- MgHgI4 in P-4m2: PBE+D3(BJ) atomic volume 39.9 Å^3/atom
- monoclinic PdNi₃Si₄ in Pm, -1% uniaxial deformation along [001]: GFN1-xTB (tight binding) (remark: doubtful: it relaxed to a cell whose proportions differ from the given one's by over 8%) energy relative to the unstrained structure 0.278 meV/atom, uniaxial stress (tension positive) -0.752 GPa